Calculated properties

| compound | space group | functional | mean atomic volume [Å^3/atom] |
|---|---|---|---|
| NiSn₂ | Fm-3m | LDA | 19.2 |